According to HSE06, KAg2AlF6 in Fm-3m has a theoretical bandgap of 4.55 eV.
At the LDA (VWN) level, rhombohedral La₂CoSn in R3m, no. 160 shows a theoretical bandgap of 0.00 eV.
At the SevenNet-l3i5 (machine-learned potential) level, Ti2CoAl3 in R-3m (at 2 GPa) shows a lowest ω_opt(Γ) (< 0 if imaginary) of 60.11 cm⁻¹.
According to HSE03+SOC, orthorhombic HfNb₃CN₂ in Imm2, no. 44 has a theoretical bandgap of 0.00 eV.
According to r2SCAN, MgCu4P2 in P42/mnm (-1.6% biaxial strain in the (001) plane) has a lowest ω_opt(Γ) (< 0 if imaginary) of 78.31 cm⁻¹.
According to r2SCAN, rhombohedral KSbTe₂ in R3m, no. 160 has a V/N of 36.1 A^3/atom.
According to PET-MAD-S 1.6 (machine-learned potential), orthorhombic HfNb₂Mo in Immm, no. 71 has a lowest ω_opt(Γ) (< 0 if imaginary) of 132.1 cm⁻¹.
According to optB86b-vdW, monoclinic B₂Cl₃I₃ in Pm, no. 6 has a V/N of 32.7 A^3/atom.
According to r²SCAN+D3(BJ), ZrSe3 in P21/m (-3% biaxial strain in the (001) plane) has a ΔE vs. the undeformed cell of 18.67 meV atom⁻¹ and an average in-plane stress (tensile positive) of -4.390 GPa.
At the PBEsol+U level, rhombohedral cuprous nitrate (CuNO₃) in R3̄c, no. 167 shows a lowest ω_opt(Γ) (< 0 if imaginary) of 63.67 cm⁻¹, a mean clamped-ion dielectric constant of 4.726 and a zero-frequency electronic refractive index (directional average) of 2.174.
At the vdW-DF level, triclinic TiAgF₆ in P1̄, no. 2 shows a heat of formation of -2.76 eV atom⁻¹.
At the rVV10 level, monoclinic Zn₂MoWS₈ in P2, no. 3 shows a G_VRH of 17.81 GPa, a Hill Young's modulus EH of 46.20 GPa, a highest Gamma-point phonon wavenumber of the calculated cell of 430.3 cm⁻¹, an excess enthalpy over a mechanical mixture of P2/c ZnMoS₄ and P2/c ZnWS₄ of -0.264 meV atom⁻¹ and a ν_VRH of 0.297.
According to PBEsol, Co3In2B2 in Cmmm has a V/N of 11.4 A^3/atom.
According to r2SCAN, cubic perovskite BaNbO₃ in Pm3̄m, no. 221 has a density of electronic states g(E) within roughly 0.2 eV on either side of the Fermi level of 0.254 states/eV per atom.
According to r²SCAN+SOC, Ta5Pt in C2/m has a density of electronic states g(E) within roughly 0.2 eV on either side of the Fermi level of 0.599 states/eV per atom.
At the PET-OMAD-S (machine-learned potential) level, hexagonal PbAgBi in P6₃mc, no. 186 shows a bulk modulus K of 47 GPa.